{"formula": "MnPdGe2", "sg": "C2/m", "xc": "DFT-r2SCAN", "remark": "the magnetic order is undecided", "largest site-resolved magnetic moment [μ_B]": 3.45, "magnetization [T]": 0.58, "magnitude of the spin polarisation P at the Fermi energy [%]": 7}
{"formula": "CoF7MnY", "sg": "P6_3mc", "xc": "r²SCAN+U", "largest site-resolved magnetic moment [μ_B]": 4.13, "magnetization [T]": 0.15, "FM stabilisation energy against the most favourable competing order [meV per magnetic atom]": -28}
{"formula": "O7Ru2Sr2", "sg": "Fd-3m", "xc": "DFT-r2SCAN", "largest site-resolved magnetic moment [μ_B]": 1.43, "magnetization [T]": 0.01, "magnitude of the spin polarisation P at the Fermi energy [%]": 61, "FM stabilisation energy against the most favourable competing order [meV per magnetic atom]": -93}
{"formula": "Fe2O5V", "sg": "P-1", "xc": "r²SCAN+U", "largest site-resolved magnetic moment [μ_B]": 3.97, "magnetization [T]": 0.00, "FM stabilisation energy against the most favourable competing order [meV per magnetic atom]": -76}
{"formula": "BMoO3", "sg": "R-3c", "xc": "DFT-HSE06", "largest site-resolved magnetic moment [μ_B]": 1.77, "magnetization [T]": 0.00, "FM stabilisation energy against the most favourable competing order [meV per magnetic atom]": -27}
{"formula": "FLiMnO", "sg": "P3m1", "xc": "r²SCAN+U", "largest site-resolved magnetic moment [μ_B]": 3.93, "magnetization [T]": 0.00, "FM stabilisation energy against the most favourable competing order [meV per magnetic atom]": -122}
{"formula": "Fe4P2Si2Sr", "sg": "I4/mmm", "xc": "DFT-r2SCAN", "largest site-resolved magnetic moment [μ_B]": 1.36, "magnetization [T]": 0.00, "magnitude of the spin polarisation P at the Fermi energy [%]": 0.00, "FM stabilisation energy against the most favourable competing order [meV per magnetic atom]": -63}
{"formula": "OScSr", "sg": "P2/m", "xc": "DFT-PBEsol", "remark": "the magnetic order is undecided", "largest site-resolved magnetic moment [μ_B]": 0.09, "magnetization [T]": 0.01, "magnitude of the spin polarisation P at the Fermi energy [%]": 15, "FM stabilisation energy against the most favourable competing order [meV per magnetic atom]": 3}